Computed values

- I4/mcm Zr₂Si(001) on Pnma SrCaSi(100): r²SCAN+rVV10 with HSE06 band edges (remark: this method failed a lab check: a barrier's change between two metals on one substrate) n-type SBH -0.15 eV, p-type SBH 0.99 eV